DFT results

We ran r2SCAN shifted to the HSE06 gap on BiRuSe [P21/c] and found that its calculated absorption onset relative to the band gap is 0.09 eV, its optical absorption edge at 10 μm⁻¹ (direct transitions only) is 1.30 eV, its direct absorption coefficient at 589 nm is 40 per μm and its η$_{max}$ of an ideal 0.5 μm thick solar cell (direct transitions only) is 27.9 %.